Computed values

Within r2SCAN+rVV10, the Au(100) surface carrying 3.0 adsorbed chlorine atoms per nm², with no termination before adsorption (1.34 nm² cell) (remark: this method missed its lab check on level shifts) is found to have an electron work function of 5.84 eV and a change in work function from the unmodified surface of 0.71 eV.
Within G0W0 from r2SCAN + r2SCAN relaxation energies, the point defect S$_\text{O}$ in cubic La$_2$O$_3$ (remark: r2SCAN misplaces the host's 4f levels; an unsure finite-size correction; the host's gap may be too narrow; not converged with the cell's size; not checked against measurements) is found to have an ε(6+/2+) − E$_v$ of 1.20 eV.
Within r²SCAN, an O atom (bonded to 2 Ga and 2 Zn; 2.55 Å from the defect) at interstitial H (charge +1; as a hydroxyl; nearest metals Ga at 2.3 Å, Ga at 2.4 Å, Zn at 2.5 Å, Zn at 2.6 Å and Ga at 3.1 Å) in amorphous mixed oxide of indium, gallium and zinc in the atomic proportions 1:4:1 (remark: not checked against measurements; a learned potential made the glass; without the cell's charged background, about 0.2 eV higher per unit of positive charge; with the core hole its sign may differ) is found to have an initial-state O 1s core-level binding energy shift relative to the O average in the defect-free film of 0.71 eV and an initial-state ΔBE(O 1s) vs. the same atom without the defect of 0.50 eV.
Within HSE06 on r2SCAN geometries, an O atom (bonded to 3 Ga; to 4 Ga without the defect; 1.76 Å from the defect) at interstitial H (charge -1; as a hydroxyl; nearest metals Ga at 2.3 Å, Ga at 2.3 Å, Ga at 2.4 Å, Ga at 2.5 Å and Ga at 2.9 Å) in Ga$_2$O$_3$ (amorphous) (remark: such values missed their lab check; a learned potential made the glass; metals trap two of the electrons; includes a lasting rearrangement of the glass) is found to have an oxygen-17 quadrupolar coupling C_Q of 4.68 MHz.
A Br atom (bonded to Ir of the surface) of adsorbed atomic Br on (2×2)-O_fcc/Ir(111) at θ_O = 0.25 (coverage 0.98 per nm²) was studied in r2SCAN+rVV10, where its interatomic distance of the Br-Ir bond (adsorbate to substrate) equals 2.43 Å and its height h above the top non-H atom of the adsorbate-free slab equals 1.2 Å.
Within rev-vdW-DF2, N$_2$ on CO/Rh(111) at a precoverage of 9.9 CO/nm² (1.01 nm² cell) is found to have a net charge of the adsorbed species by Bader analysis of -0.06 e, a ΔΦ (after minus before adsorption) of -0.07 eV and a highest unscaled harmonic adsorbate frequency ω$_{max}$ of 2219 cm^-1.
Within r2SCAN+rVV10//rev-vdW-DF2, Al(CH$_3$CH(CH$_2$)CH$_3$)2(CH$_2$CHCH$_2$) adsorbed at the Al termination of NiAl(100) (remark: the same calculation in rev-vdW-DF2 missed its lab check) is found to have a ΔE$_{ads}$ (negative for stable adsorption) of -3.25 eV and an energy of formation from Al(s), CH$_4$(g) and H$_2$(g) of 6.19 eV.
the reaction RuCl2(CO)* → RuCl2* + CO* on Al/Ru-terminated RuAl(110) was studied in optB88-vdW//rev-vdW-DF2 (remark: the same calculation in rev-vdW-DF2 missed its lab check; the saddle has no imaginary mode on a rigid slab; the saddle is mainly another motion than the bond's breaking), where its E$_{TS}$ − E$_{IS}$, with the adsorbed reactant as initial state equals 0.33 eV.
Within HSE06 ΔSCF on r2SCAN+rVV10 geometries, a C atom (bonded to 3 H, and to Si of the surface) of intact adsorbed GaMe3 on bare (10$\bar{1}$0) β-Si$_3$N$_4$ (coverage 0.76 per nm²) (remark: its lab check passed, but had no case like this; partly dissociated, with a bond stretched by over 18%; at best metastable, as a reacted form is lower; less sure, as electrons probably drifted into a level that the hole pulls down) is found to have an E$_B$(C 1s) (adsorbate-free surface E$_{vac}$ = 0, calibrated to one experimental line) of 291.71 eV.
Sr on Ga's site in CuAu-ordered GaAlAs2 (P-4m2) (an ordered alloy) was studied in HSE (remark: a lower state may be missing; a further charge may be stable; not checked against measurements), where its most positive thermodynamically stable charge state equals 1 e and its lowest stable charge state q equals -1 e.
antipolar orthorhombic (Pbca) HfO2 with S on 6.25% of the anion sites (stress-free, Hf32O60S4 cell) was studied in DFT-LDA (remark: not checked against measurements), where its shortest pseudocubic lattice parameter equals 4.993 Å, its intermediate-length cell edge in the pseudocubic setting equals 5.050 Å and its maximum pseudocubic lattice parameter equals 5.256 Å.
Within ωB97M-V//r2SCAN+rVV10, the reaction O-In(NMe2)2* + H2O → O-In(NMe2)(OH)* + HNMe2 (co-reactant's ligand exchange; following O-H* + In(NMe2)3 → O-In(NMe2)2* + HNMe2; the grafted In is bonded to two O of the surface) on hydroxylated bixbyite In$_2$O$_3$(111) with 3.4 bridging OH/nm² (1.78 nm² cell) (remark: not checked against measurements) is found to have an adsorption energy before reaction, E(adsorbed) − E(separated) of -1.28 eV, an overall reaction energy, from separated reactants to separated products of -0.13 eV, a reaction energy at the most stable site found, from separated reactants to separated products of -0.19 eV, a reaction energy from separated reactants to adsorbed products, before desorption of -0.92 eV and an E$_{des}$ of the gaseous product of 0.79 eV.
An O atom (bonded to 2 In, 1 Ga and 1 Zn at 1.85 to 2.25 Å) in amorphous mixed oxide of indium, gallium and zinc in the atomic proportions 3:1:1 (defect-free, quenched sample 8) was studied in HSE06 on r2SCAN geometries (remark: such values missed their lab check; a learned potential made the glass), where its oxygen-17 quadrupolar coupling C_Q equals 2.78 MHz.
An ordered monolayer of the thiol C2H6S (R-SH → RS* + H*, R = ethyl, H* on a surface anion) on bare rutile TiO2(110) (3.49 molecules per nm², 2 per cell) was studied in rev-vdW-DF2 (remark: not checked against measurements; sensitive to the slab's thickness; protons moved, so the layer isn't quite the equation's product), where its average reaction energy per adsorbate (uncoated surface and gas as reference, negative = favourable) equals -1.02 eV and its area-normalized reaction energy with respect to the uncoated substrate and the vapor (negative values favorable) equals -3.6 eV/nm².
Within HISS, selenium substituting for silicon with added hydrogen close to the interface between SiO$_2$ and Si(001) (3.7 Å into the Si from interface 1) (remark: one site in one model; one charge is only metastable; the same calculation in HSE06 missed its lab check) is found to have an E$_t$ − E$_v$ (+1/0), Si of 1.47 eV and an E$_t$ − E$_v$ (0/-1), Si of 1.69 eV.
Within DD-PBE0 on HSE06 geometries, the C$_\text{O}$–C$_\text{O}$ pair in ordered Hf$_{0.5}$Zr$_{0.5}$O$_2$ (Pc) (polar orthorhombic phase, Hf and Zr in alternate (001) planes, charge -1, spin 1/2, on the O site with 2 Hf and 2 Zr at a mean 2.19 Å and the O site with 2 Hf and 2 Zr at a mean 2.19 Å, about C1 symmetry, nucleus: Zr with 6 O at 2.04 to 2.76 Å and 2 C at 2.17 to 2.21 Å, 2.21 Å from the atom with the most spin) (remark: this charge is never the stable one) is found to have a local spin population from Voronoi analysis of 0.013 electrons.
Within HSE06-D3(BJ) on r2SCAN+rVV10 geometries, a single S atom on a pristine freestanding 1H-WSe$_2$ monolayer (remark: r2SCAN+rVV10 missed the one such barrier measured; bonds of the sheet break open; the guest pulls one of the sheet's atoms from its place; a trap on the path costs more to leave; the atom probably desorbs more easily than it passes; partly strain, at r2SCAN+rVV10's lattice constant) is found to have a penetration barrier through the sheet from the landing site of 4.23 eV.
Within HSE, the Sc$_\text{Hf}$–Ta$_\text{Hf}$ pair in orthorhombic HfO$_2$ (Pca2$_1$) (in its lowest form at each charge) (remark: the supercell may bias an open shell's anisotropy; not checked against measurements) is found to have a formation energy shift per percent of tensile biaxial (001) strain, q = +1, at E$_F$ = E$_V$ of 71 meV/% and a strain derivative of the defect formation energy under uniaxial tension along [100], charge state +1, Fermi level at the VBM of 10 meV/%.
Within ωB97X-D3(BJ), the gas-phase oxidative addition TaHCp2 + HBr → TaH2Cp2Br is found to have a Hirshfeld charge of the tantalum atom in the product of 0.33 e.
One impact of a neutral 50 eV Ar atom on Si(111)–CH$_3$ (incident along the normal, aimed at a point 0.1 Å from the highest Si atom, on a line that passes 0.96 Å from H 2.3 Å above the top and 0.99 Å from H 2.3 Å above the top, slab at 0 K, depths below the host's highest atom, negative above it) was studied in r2SCAN molecular dynamics (remark: one trajectory, not a mean), where its projectile d$_{NN}$ (t = 28 fs) equals 1.37 Å, its projectile d$_{NN}$ (t = 40.7 fs) equals 2.57 Å, its projectile d$_{NN}$ (t = 73.4 fs) equals 2.32 Å, its projectile d$_{NN}$ (t = 143.6 fs) equals 2.92 Å, its projectile d$_{NN}$ (t = 224.1 fs) equals 3.08 Å and its projectile d$_{NN}$ (t = 304.7 fs) equals 3.13 Å.
an In dangling bond (backed by two P and one O) near the interface of Al2O3 on In-terminated InP(001) (0.4 Å into the InP from interface 2, the lower cation-terminated (001) face of InP against Al2O3, total charge 0, reaction: In-H + H′2 → In-H′ + HH′) was studied in HISS + transition-state theory with a kT/h prefactor (remark: one path at one site in one model; not checked against measurements), where its log10 k$_f$ (k$_f$ in s⁻¹, ZPE-corrected) at 125 °C equals 3.4 and its log10 k$_f$ (k$_f$ in s⁻¹, ZPE-corrected) at 400 °C equals 7.5.
The reaction O-H* + InMe2(dmp) → O-InMe(dmp)* + CH4 (first ligand exchange; dmp = 3-dimethylaminopropyl) on hydroxylated rutile SnO2(110), with 4.7 terminal OH and 4.7 bridging OH per nm² (1.29 nm² cell) was studied in transition-state theory on rev-vdW-DF2//r2SCAN+rVV10 (remark: r2SCAN+rVV10 missed its lab check on barriers; a barrierless path may exist; a higher saddle may lie on the way; other bonds change too; sensitive to the slab's thickness), where its log10 k (s⁻¹) for barrier crossing from the adsorbed state, 100 °C equals 9.3, its log10 k (s⁻¹) for barrier crossing from the adsorbed state, 200 °C equals 9.9, its log10 k (s⁻¹) for barrier crossing from the adsorbed state, 300 °C equals 10.4 and its log10 k (s⁻¹) for barrier crossing from the adsorbed state, 400 °C equals 10.7.
Within rev-vdW-DF2, Sb in place of one Si atom 2.6 Å below the Si/Ti-terminated Ti5Si3(0001) surface is found to have a vertical offset of Sb above the highest atoms of the clean substrate of -2.55 Å, a Sb displacement from the ideal lattice site of 0.04 Å, a d$_{min}$(Sb–Ti) of 2.68 Å, a d$_{min}$(Sb–Si) of 3.05 Å, a Bader net atomic charge Q(Sb) of -1.38 e and a greatest distance moved by a host atom of 0.17 Å.
Within r2SCAN+rVV10, O$_3$ on α-cristobalite SiO$_2$ (101) with 4.9 Si-H groups per square nanometre (coverage 0.61 per nm², intact) (remark: not checked against measurements; at best metastable, as a reacted form is lower in r2SCAN+rVV10) is found to have a binding energy to the surface (negative if bound) of -0.25 eV.
Within HSE, H on S's site in galena (PbS) (Fm-3m) (with the pure elements as reservoirs) (remark: not checked against measurements) is found to have a ΔH$_f$ (E$_F$ = E$_{VBM}$ + E$_g$/2) of 2.04 eV, an equilibrium charge state for a mid-gap Fermi level of 1 e and an energy of formation for net charge +1 with the electron chemical potential at the VBM of 1.64 eV.
Within RPBE//rev-vdW-DF2, the reaction CHC* → CH* + C* on Ru/Si-terminated CsCl-type RuSi(110) precovered with 14.4 Si per nm² (0.97 nm² cell) (remark: the surface itself rearranges) is found to have a difference in gas-referenced transition-state energy between the covered and clean surfaces (covered − clean) of -0.09 eV.
Within r2SCAN molecular dynamics, the N PKA in BN (hexagonal BN structure, bonded to 3 B, 192-atom cell at 0 K, at r2SCAN+rVV10's lattice, kicked along [0.16 -1 0.84 0.47], 60° from pointing at a bonded neighbour, on a line that passes 1.0 Å from the N atom 4.2 Å ahead) is found to have a maximum kinetic energy of any atom other than the PKA at a recoil energy of 11.9 eV of 0.8 eV, a maximum kinetic energy of any atom other than the PKA at a recoil energy of 14.3 eV of 1.2 eV, a maximum kinetic energy of any atom other than the PKA at a recoil energy of 17.2 eV of 1.4 eV, a maximum kinetic energy of any atom other than the PKA at a recoil energy of 20.6 eV of 1.6 eV, a maximum kinetic energy of any atom other than the PKA at a recoil energy of 22.6 eV of 1.6 eV and a maximum kinetic energy of any atom other than the PKA at a recoil energy of 24.8 eV of 1.3 eV.
Within rev-vdW-DF2, the reaction Ni(iPr-dad)2(g) → Ni(s) + 2 CH3CHCH2(g) + 2 CH3CN(g) + 2 C2H4(g) + 2 HCN(g) + 2 H2(g) (iPr-dad: 1,4-diisopropyl-1,4-diazabutadiene) (remark: this method missed its lab check, putting depositions too far uphill) is found to have a ΔE$_{el}$ for the reaction of 7.85 eV, a Gibbs free energy change at 200 °C for gaseous reactants and products each at 1 bar of -0.34 eV, a Gibbs free energy change at 300 °C for gaseous reactants and products each at 1 bar of -1.82 eV and a Gibbs free energy change at 400 °C for gaseous reactants and products each at 1 bar of -3.30 eV.
The point defect Te$_\text{O}$ in monoclinic ZrO$_2$ (P2$_1$/c) (charge +1, spin 1/2, on the O site with 3 Zr at a mean 2.09 Å, about C1 symmetry, nucleus: O with 4 Zr at 2.18 to 2.30 Å and 1 O at 2.51 Å, 2.88 Å from the atom with the most spin) was studied in r2SCAN on HSE06 geometries (remark: this charge is never the stable one), where its local spin population from Voronoi analysis equals 0.054 electrons.
A recoiling Al atom in AlSb (F-43m) (bonded to 4 Sb, 144-atom cell at 0 K, kicked about 3° off [110], 38° from pointing at a bonded neighbour, on a line that passes 0.2 Å from the Al atom 4.4 Å ahead) was studied in r2SCAN molecular dynamics (remark: not checked against measurements), where its total formation energy of the relaxed defects left by a recoil of 11.9 eV equals 2.57 eV and its total formation energy of the relaxed defects left by a recoil of 24.8 eV equals 4.79 eV.
Within ωB97M-V/SMD//B3LYP-D4, the third reaction intermediate for OH⁻-induced rupture of the Si-N bond in a SiF$_3$-NHSi(NH$_2$)$_3$ cluster representing silicon nitride, in aqueous solution (3 further explicit waters, etchant at 1 mol/L, associative path; at this point: adduct) is found to have a Si–N(leaving group) Wiberg bond index of 0.36, a partial charge on the central Si from IAO population analysis of 1.95 e, an IAO partial charge of the leaving nitrogen atom of -0.95 e and a new-bond Si–O Wiberg index of 0.94.
The point defect N$_\text{i}$ in 4H-SiC (4H polytype, charge -1, no free-carrier scattering, 1e20 defects/cm³) was studied in HSE06 (partly with r2SCAN force constants) + T-matrix and Boltzmann transport (remark: the same calculation in r2SCAN missed its lab check on dopants that give free carriers; the defect's scattering is probably a little low; from a small supercell, whose images affect the defect strongly), where its κ$_{lat}$ perpendicular to c at 300 K equals 185 W/(m·K) and its lattice contribution to the thermal conductivity in the c direction at 300 K equals 169 W/(m·K).